DFT results

formula & symmetry & system & method & remark & result \\
\hline
AsS2 & P21 & Ge-on-S substitution (GeS) (site 1 of 8), 1 in every 16 substituted & PBEsol+D3(BJ) & doubtful: it includes the strain energy of another functional's geometry & substitution energy 1.5 eV \\
Hf3Zr2Se10 & C2/m & free-standing 2D crystal, 2-layer & rev-vdW-DF2 & - & ionization energy 5.8 eV \\